Crystal & Symmetry & System & Method & Minimum Br-Cu distance [angstrom] \\
\hline
Cu & Fm-3m & interstitial bromine (Br(i)), metastable kick-out configuration, Br on an Cu site with that Cu pushed out, coordinated by 9 Cu, Cu relaxed off-lattice, 0.53 Å from nearest ideal Cu site & r²SCAN & 2.29 \\